First-principles data

HSE06 run on TbIrSe3 (space group Pnma) (remark: 4f levels left out) finished: calculated minimum direct band gap = 0.97 eV, calculated band-gap energy (incl. SOC) = 0.91 eV
HSEsol run on PbPd3O4 (space group Imma) finished: calculated minimum direct band gap = 1.09 eV, calculated band-gap energy (incl. SOC) = 1.00 eV, ρ = 9.31 g/cc, formation energy with respect to competing phases = 23 meV/atom
r²SCAN run on LaNRu₂Sn (space group No. 63) finished: atomic volume = 18.2 Å3/atom
r²SCAN run on PSe₂Ti₂ (space group No. 166) finished: magnetic moment = 0.00 μ_B/atom